Simulation summary

Task: estimate the r2SCAN molecular dynamics result for a lattice N atom given an initial recoil energy in trisilicon tetranitride (β-Si₃N₄, 3-fold-axis site, 3-coordinated (Si), 182 atoms at 0 K, PKA driven about 3° off a bond line toward the neighbour on it, 3° from the nearest bond, 87° from [0001], 0.1 Å impact parameter on the Si atom 1.7 Å ahead).
Answer: peak displacement of the struck atom (11.9 eV recoil) 0.66 Å, peak displacement of the struck atom (14.3 eV recoil) 0.78 Å, peak displacement of the struck atom (17.2 eV recoil) 0.92 Å, peak displacement of the struck atom (20.6 eV recoil) 1.09 Å, peak displacement of the struck atom (24.8 eV recoil) 1.31 Å and peak displacement of the struck atom (29.7 eV recoil) 1.67 Å

Q: What does DD-r2SCAN give for a substitutional Zn impurity at the Ti site (Zn_Ti) in anatase titania (spin magnetic moments of 2 and 1 μB in charge states +2 and +1, respectively) (remark: the same atoms are lower as another defect; from an extrapolated curve; such values missed their lab check)?
A: The reorganisation energy λ for q = +2, starting at the q = +1 equilibrium geometry is 1.24 eV and the mean number of phonons emitted (Huang–Rhys factor) on relaxing in charge state +2 from the charge +1 geometry is 27.